Calculated properties

With r2SCAN+D3(BJ), we obtain for triclinic VS2IBr (space group P-1) a formation energy of -0.8 eV per atom.
Calculations on tetragonal BaAuMg2Si (space group I4mm) with PET-OMat-S (machine-learned potential) yield a formation energy of -0.5 eV per atom.
Calculations on L12 VIr3 with RPA@r2SCAN yield a formation energy of -0.5 eV per atom.
With SevenNet-l3i5 (machine-learned potential), we obtain for tetragonal MgPtIn (space group I4mm) a formation energy of -0.6 eV per atom.
Calculations on tetragonal NbPd6Sn (space group P4/mmm) with r2SCAN+SOC yield a formation energy of -0.5 eV per atom.
Calculations on rhombohedral Mo3TeS8 (space group R-3m) with rev-vdW-DF2 (remark: doubtful: it includes the strain energy of another functional's geometry) yield a formation energy of -0.4 eV per atom.
With LAK, we obtain for orthorhombic ordered Mg0.75Hg0.25S0.25Se0.75 (space group Amm2) a formation energy of -1.1 eV per atom.
With HSE06, we obtain for monoclinic ordered CdPbAs0.5PSb0.5 (space group C2) a formation energy of 0.0 eV per atom.
Calculations on trigonal ordered AgIn0.5Al0.5O2 (space group P-3m1) with r2SCAN yield a formation energy of -1.7 eV per atom.
Calculations on tetragonal BaSr2MgAg2 (space group I4mm) with PET-MAD-S 1.6 (machine-learned potential) yield a formation energy of -0.2 eV per atom.
With optB86b-vdW, we obtain for tetragonal Cu2As (space group P4/nmm) a formation energy of 0.0 eV per atom.
With PBEsol, we obtain for rhombohedral Ca4As2HI (space group R-3m) a formation energy of -1.2 eV per atom.
Calculations on rhombohedral In2Al5P3As4 (space group R3m) with vdW-DF3-opt2 (remark: doubtful: it includes the strain energy of another functional's geometry) yield a formation energy of -0.4 eV per atom.
With SevenNet-0+D3(BJ) (machine-learned potential), we obtain for monoclinic Ba5N2S2 (space group C2/m) a formation energy of -1.2 eV per atom.
With PBEsol, we obtain for rhombohedral HgAs4Sb4S (space group R3m) a formation energy of 0.1 eV per atom.
With HSE06, we obtain for hexagonal Ti6MoAlC4 (space group P-6m2) a formation energy of -0.8 eV per atom.
With PET-MAD-S 1.6 (machine-learned potential), we obtain for tetragonal ordered Cd0.25Hg0.25Zn0.5Se (space group P-42m) a formation energy of -0.7 eV per atom.
Calculations on tetragonal VPt3Zn2 (space group P4/mmm) with r2SCAN-L yield a formation energy of -0.6 eV per atom.
With LAK, we obtain for monoclinic ordered NaGaSe1.5Te0.5 (space group C2) (remark: doubtful: it includes the strain energy of another functional's geometry) a formation energy of -0.9 eV per atom.
With SevenNet-0+D3(BJ) (machine-learned potential), we obtain for monoclinic ordered NaAlS1.5Te0.5 (space group C2) a formation energy of -1.1 eV per atom.
Calculations on tetragonal VTa5Pt2 (space group P-4m2) with MACE-MPA-0 (machine-learned potential) yield a formation energy of -0.4 eV per atom.
With PET-OMAD-S (machine-learned potential), we obtain for Pt2AuCu5 (space group I4/mmm) a formation energy of -0.1 eV per atom.
Calculations on orthorhombic ordered Hg0.25Cd0.75Te (space group Pmm2) with r2SCAN yield a formation energy of -0.5 eV per atom.
With r2SCAN, we obtain for trigonal AuAlS2 (space group P3m1) a formation energy of -0.7 eV per atom.
Calculations on tetragonal Sc6Co2NiPt3 (space group I4mm) with r2SCAN (remark: doubtful) yield a formation energy of -0.9 eV per atom.
Calculations on tetragonal TiCrIr6 (space group P4/mmm) with PET-OMat-S (machine-learned potential) yield a formation energy of -0.5 eV per atom.
With HSE06, we obtain for ZnHg4Te5 (space group R3m) a formation energy of -0.3 eV per atom.
Calculations on orthorhombic Sr2YScNi4Zn2 (space group C222) with PET-OMat-S (machine-learned potential) yield a formation energy of -0.2 eV per atom.
Calculations on monoclinic ordered AlSiAs0.5P0.5 (space group Cm) with SOGGA (remark: doubtful: it includes the strain energy of another functional's geometry) yield a formation energy of -0.2 eV per atom.
Calculations on orthorhombic CsTaO3 (cesium tantalate) (space group Cmmm) with r2SCAN yield a formation energy of -2.7 eV per atom.
Calculations on orthorhombic ordered Ga0.5Al0.5As0.75Sb0.25 (space group Amm2) with PBEsol+D3(BJ) (remark: doubtful: it includes the strain energy of another functional's geometry) yield a formation energy of -0.2 eV per atom.
Calculations on WFe3 (space group Pm-3m) with MACE-MPA-0 (machine-learned potential) yield a formation energy of 0.1 eV per atom.